Calculated properties

crystal  symmetry  system  theory  largest paramagnetic-state d-shell local moment at long times [μB]  maximum equal-time d-shell moment [μB]
TaV2MoO6  P1  F substituting for O (site 2 of 2), 1 in 18  PBEsol+DMFT  2.750  2.878